First-principles data

* NaBaCeCl6 in P-31c: r2SCAN+U shifted to the HSE06 gap refractive index at long wavelengths 1.58, electronic permittivity 2.48, refractive index at 589 nm 1.59, birefringence at long wavelengths 0.009, birefringence at 589 nm 0.009, Abbe number 60
* VNi4Pt3 in I4/mmm: r2SCAN mean Bader charge (V) 1.25 e, mean Bader charge (Ni) 0.13 e, mean Bader charge (Pt) -0.59 e
* Pd2AuBi in P4/mmm: r2SCAN colour CIELAB (L*) 82, colour CIELAB (a*) -1, colour CIELAB (b*) 2, colour CIELAB (C*) 2
* Rb₃KNa₂Br₆ in No. 12: r2SCAN+rVV10 nearest neighbours (Na–Br) 3.01 Å, nearest neighbours (K–Br) 3.20 Å, nearest neighbours (Rb–Br) 3.31 Å
* Y2Pt4AgGe3 in P-4m2: r2SCAN mean Bader basin volume (Y) 15.3 Å³, mean Bader basin volume (Pt) 22.6 Å³, mean Bader basin volume (Ag) 17.7 Å³, mean Bader basin volume (Ge) 15.8 Å³
* TlVSbI₆ in No. 149: r2SCAN+U+rVV10 magnetic moment 0.00 μB per atom
* V₅Rh₄Pd in No. 123: r2SCAN volume 13.6 Å³ per atom
* monoclinic tridymite (SiO₂) in No. 9: r2SCAN distance to the next valence band 0.00 eV
* KTmMnTe3 in Cmcm: r2SCAN+rVV10 sizes of spin moments without 4f moments (with spin-orbit coupling, Mn) 4.22 μB
* C₈H₉NO₉Zn in No. 2: r2SCAN+rVV10 elastic constant (C45) 0.3 GPa, elastic constant (C46) -0.2 GPa, elastic constant (C56) 0.4 GPa
* C3H10BaNO9P3 in P-1: r2SCAN+rVV10 distance to the next valence band 0.00 eV
* Ti2VRh in P4/mmm: r2SCAN wavelength (dip in reflectance) 450 nm, reflectance (dip in reflectance) 46 %
* Tm₂H₄S in No. 166: r2SCAN shifted to the HSE06 gap refractive index at 589 nm (across c) 3.22, refractive index at 589 nm (along c) 2.63
* SrLa₂Rh₂ in No. 12: r2SCAN unscreened plasma energy of free electrons 2.35 eV, least unscreened plasma energy over polarisations 1.83 eV, lowest plasmon 10.36 eV, sunlight absorbed by an opaque piece 50 %, daylight through a 10 nm film 31 %, width of hyperbolic range 0.00 eV
* ZrAl₃ in No. 59: r2SCAN unscreened plasma energy of free electrons 2.80 eV, least unscreened plasma energy over polarisations 2.49 eV, lowest plasmon 16.42 eV, sunlight absorbed by an opaque piece 45 %, daylight through a 10 nm film 17 %, width of hyperbolic range 0.00 eV
* C₁₅H₇FO₂ in No. 2: r2SCAN+rVV10 field gradient Vzz (F) 27.8 ×10²¹ V/m², field gradient's asymmetry (F) 0.16